First-principles data

| Crystal | System | Theory | Remark | Forward activation barrier from the adsorbed reactant [eV] |
|---|---|---|---|---|
| CH3CH2I(ad) → CH2CH2I(ad) + H(ad) on EtCp/Ru(0001) (EtCp precoverage 1.9 × 10¹⁴ cm⁻²) | surface cell area 1.59 nm² | RPBE//rev-vdW-DF2 | the saddle is mainly another motion than the bond's breaking; a reactant or product has no intact minimum; further bonds break past the saddle | 0.09 |
| C2H5(ads) → CH3CH(ads) + H(ads) on the Mo(321) surface | - | RPBE//rev-vdW-DF2 | - | 1.06 |